Task: estimate the DFT-LDA result for L12 TiAl3 [Pm-3m].
Answer: density of states N(E) averaged over approximately E_F ± 0.4 eV 0.558 states/eV per atom

Q: What does DFT (PBEsol) give for As substituting for P (3-fold site) in Ba3Cu4P4 [P-3m1] (1 in 12)?
A: The density of states N(E) averaged over approximately E_F ± 0.4 eV is 0.442 states/eV per atom.